Calculations on H2O adsorbed on hydroxylated monoclinic HfO2(-111), with 2.3 terminal OH and 2.3 bridging OH per nm² (coverage 0.76 per nm², intact) with r2SCAN+rVV10 yield a shortest bond from adsorbate O to surface Hf of 2.29 Å, a r_min(H···O), hydrogen bond O–H···O with adsorbate as H donor of 1.65 Å and a largest Δr(O–H) upon adsorption of 0.047 Å.